Calculated properties

- HfZrO₄ (hafnium zirconium oxide) (No. 7), La_{Hf}-Hᵢ complex, polar orthorhombic phase, Hf and Zr in alternate (001) planes, charge 0, C1 symmetry: r2SCAN bond length H-O (at the defect) 0.972 Å, distance H···O (to the nearest acceptor that the defect's H faces) 1.925 Å, net spin moment 0 μB
- bixbyite In2O3 (Ia-3), Ga on In's site next to interstitial H, charge +1, C1 symmetry: HSE06 at r2SCAN's lattice bond length H-O (at the defect) 0.979 Å, distance H···O (to the nearest acceptor that the defect's H faces) 1.768 Å
- InGaZnO₄ (indium gallium zinc oxide) (No. 10), Zn_{Ga}-Hᵢ complex, Ga and Zn ordered in rows, charge 0, Cs symmetry: HSE06 at r2SCAN's lattice bond length H-O (at the defect) 0.968 Å, distance H···O (to the nearest acceptor that the defect's H faces) 1.886 Å
- α-CaF₂, O_{F}-Hᵢ complex, charge 0, C3v symmetry: r2SCAN bond length H-O (at the defect) 0.963 Å, distance H···F (to the nearest acceptor that the defect's H faces) 2.307 Å, net spin moment 0 μB
- zircon-type HfSiO₄, Hᵢ, charge +1, C1 symmetry: HSE06 at r2SCAN's lattice bond length H-O (at the defect) 0.992 Å, distance H···O (to the nearest acceptor that the defect's H faces) 1.89 Å
- monoclinic ZrO2 (P21/c), Hf on Zr's site next to interstitial H, charge +1, C1 symmetry: PBEsol at r2SCAN's lattice bond length H-O (at the defect) 0.997 Å, distance H···O (to the nearest acceptor that the defect's H faces) 1.889 Å
- α-quartz SiO₂, v_{Si}-Hᵢ complex, charge -1, C1 symmetry: PBEsol at r2SCAN's lattice (remark: may depend on the cell's size and k-points) bond length H-O (at the defect) 1.169 Å, distance H···O (to the nearest acceptor that the defect's H faces) 1.255 Å, bond length O-O (at the defect) 1.471 Å
- baddeleyite-type HfO₂, Sr_{Hf}-Hᵢ complex, charge -1, C1 symmetry: PBEsol at r2SCAN's lattice bond length H-O (at the defect) 0.989 Å, distance H···O (to the nearest acceptor that the defect's H faces) 1.872 Å